K₂EuCuCl₆ (space group No. 139) was studied in r2SCAN+rVV10, where its volume per atom equals 27.3 Å³ per atom.